the reaction IrCl3* + SiH3* → IrCl2* + SiH3Cl* on Ir(111); RPBE//rev-vdW-DF2 (remark: this method puts whole depositions too far uphill; a bond is so stretched that an adsorbate may be little more than its pieces); energy change of the surface reaction, each species adsorbed on its own 0.40 eV
HF-mediated Si–C bond scission in the SiCN model cluster Si(NH2)3-CH2SiH3 in water, extra explicit waters: 3, etchant: 1 M, mechanism: associative; ωB97M-V/SMD//B3LYP-D4 (remark: this method missed its lab check; probably overstates the barrier, as another protonated group would leave first); maximum Gibbs energy rise from the reactants or any on- or off-path minimum to a later transition state at 25 °C 124.0 kJ/mol; per-bond log10 TST rate (rate in s⁻¹) for 1 M etchant at T = 25 °C -8.9; log_10 of the per-bond second-order Eyring rate constant (M⁻¹ s⁻¹) at 25 °C in the dilute limit 0.2
substitutional nitrogen impurity (N_O) in amorphous In-Ga-Zn-O of composition In:Ga:Zn = 1:2:1, O site with bonds to Zn (1.87, 1.91 Å) and In (1.99 Å) before defect formation, εF at the CBM, μ = ½E(N2) and ½E(O2); HSE06 (relaxed in HSE06) (remark: a learned potential made the glass; not checked against measurements, and a related check on crystals missed; one site in one model; includes a lasting rearrangement of the glass); formation energy in charge state +1 5.29 eV
gas-phase reaction SnCl3(hmds) → SnCl3 + hmds, hmds: bis(trimethylsilyl)amido; a collision-limit estimate on PBE0-D3(BJ) (remark: not checked against measurements); log₁₀ of the upper-bound high-pressure-limit rate coefficient in s⁻¹ at 200 °C -13.6; log₁₀ of the upper-bound high-pressure-limit rate coefficient in s⁻¹ at 300 °C -7.5; log₁₀ of the upper-bound high-pressure-limit rate coefficient in s⁻¹ at 400 °C -3.3
Si(100)-(2×1):Cl with Cl–Si–Si–Cl dimers, O atom (in C3H6O2; bonded to H and C) of reacted EtCOOH (inserted into a surface Si-Si bond), coverage 0.85 × 10¹⁴ cm⁻²; r²SCAN ΔSCF on r²SCAN+rVV10 geometries (remark: not checked against measurements; other products may be lower); core-level O 1s binding-energy shift (relative to O bonded to H and C in gaseous EtCOOH) -1.72 eV; initial-state part of the O 1s shift (relative to O bonded to H and C in gaseous EtCOOH) 0.58 eV; final-state (screening) part of the O 1s shift (relative to O bonded to H and C in gaseous EtCOOH) -2.30 eV
aqueous [MoO2(C6H5O2)(OH)(H2O)], distorted octahedral, singlet, ligand bound by 1 phenolic O and 1 phenolic OH, protonated at coordinated phenolic O; ligand, in any protonation state: catecholate; B3LYP-D4/C-PCM with no outer waters; length of the O–H bond to the most positive H atom 0.972 Å; zero-point energy 374.8 kJ/mol; ligancy of Mo 6
amorphous InGaZnO4 of low density (5.53 g/cm³), O atom (bonded to 1 In, 1 Ga and 1 Zn; 2.38 Å from the defect) at an O vacancy holding one H (charge +1; as H on metal; the missing O was bonded to 3 In and 1 Ga; nearest metals Ga at 1.9 Å, In at 2.3 Å, In at 2.4 Å, In at 2.5 Å and In at 3.0 Å); HSE06 on r²SCAN geometries (remark: such values missed their lab check; a learned potential made the glass); C_Q (e²qQ/h) of ¹⁷O 4.74 MHz
initially bare Ge(100), with buckled dimers (p(2×2)), after adsorbing 4.7 HBr per nm², removal of one surface atom as GeBr2(g), 1.28 nm² cell; r²SCAN+rVV10 (remark: not checked against measurements; a rebuilt layer, which a real surface needn't reach; an upper bound); energy of removal at the most favourable site found, using surface ligands where any are needed 2.58 eV
an adatom of Bi on free-standing monolayer h-BN; rev-vdW-DF2 (remark: the conduction band edge is a weakly bound state; such values missed their lab check); donor ionization energy (0/+1) 4.27 eV; (-1/0) thermodynamic transition level below the conduction band edge 0.40 eV
substrate-free ZrO2 film 8 cation layers thick, cut parallel to the (110) plane of the monoclinic P21/c crystal, 3 HCl(ads) per side per cell, cell area 39 Å²; r²SCAN+rVV10 (remark: not checked against measurements); ⟨M–OH⟩ bond length for surface OH shared by 3 metal centers 2.28 Å; average q_Bader of surface OH bound to 3 cations -0.68 e; avg. M–H2O bond length (surface H2O, bound to 1 cation) 2.17 Å; mean Bader charge of surface μ_1-H2O -0.01 e
reaction Ru(C2H5)(Cp)* → Ru(C2H5)* + (Cp)* on Ru(10-11); RPBE//rev-vdW-DF2 (remark: this method puts whole depositions too far uphill); energy change of the surface reaction, each species adsorbed on its own -0.95 eV
monoclinic HfO2 (space group P21/c, #14), hydrogen-vacancy pair (H_i–V_O), charge +1, on the O site with 3 Hf at 2.04 to 2.14 Å, atom: Hf with 6 O at 2.03 to 2.18 Å and 1 H at 2.17 Å, 2.1 Å from the defect; DFT (r2SCAN) (remark: the H fills the vacancy); ground-state partial charge on hafnium from Bader analysis 2.61 e; Bader charge difference Δq of Hf (defective minus pristine crystal) -0.04 e
H_i defect in amorphous In-Sn oxide, cation ratio In:Sn = 9:1, number of atoms: 153, sample index: 5; HSE06 + transition-state theory with r²SCAN prefactors (remark: a learned potential made the glass; the activation energy is too high, to judge by measurements); log₁₀(D / cm² s⁻¹) in charge state +1 at 100 °C -16.5; log₁₀(D / cm² s⁻¹) in charge state +1 at 200 °C -13.5; log₁₀(D / cm² s⁻¹) in charge state +1 at 300 °C -11.6; log₁₀(D / cm² s⁻¹) in charge state +1 at 400 °C -10.3
gas-phase reaction AlH2(OH) → AlH2 + OH; PBE0-D3(BJ); d_reactant(Al-O), leaving ligand 1.696 Å; total Mayer-Wiberg bond order to the leaving ligand 0.84; relaxed force constant of the bond that breaks 401 N/m; net Bader charge on the leaving group in the reactant -0.85 e; electronic dissociation energy to frozen fragments 535 kJ/mol
substitutional fluorine impurity (F_O) in amorphous In-Ga-Zn-O of composition In:Ga:Zn = 1:1:4, host O site (original neighbors: Ga 1.86 Å, Zn 2.06 Å, In 2.09 Å), Fermi level: CBM, references: 1/2 F2, 1/2 O2; hybrid DFT (HSE06) (remark: a learned potential made the glass; not checked against measurements; one site in one model; may include the glass's own relaxation; includes a lasting rearrangement of the glass); formation energy in charge state -1 0.94 eV
N_O in amorphous In-Zn oxide (In:Zn = 2:1), EF = EC, relative to ½N2 and ½O2, O site with In neighbors at 2.05, 2.10, 2.20 and 2.34 Å in the pristine host; DFT (r2SCAN) (remark: a learned potential made the glass; not checked against measurements, and a related check on crystals missed; one site in one model; in a larger cell the conduction band may take its electrons); formation energy in charge state -1 5.47 eV